Calculated properties

With PBEsol ΔSCF on HSE06 geometries, we obtain for a Ga atom (bonded to 3 N at 1.98 to 2.00 Å; 0.0 Å from the defect's centre; 0.8 Å into the GaN from the interface at the Ga face (0001) of GaN) at a Ga dangling bond (backed by three N) (charge 0; spin moment 1 μB; 0.8 Å into the GaN from the interface at the Ga face (0001) of GaN) in a stack of GaN(0001) with an overlayer of Al2SiO5 (remark: atoms' shifts narrowly missed their lab check; one small model of the interface) an initial-state component of the Ga 2p binding-energy shift, referenced to the average peak position inside the pristine GaN of -0.04 eV and a ΔEB(Ga 2p), final-state component, referred to the average line inside the GaN in the defect-free structure of -0.15 eV.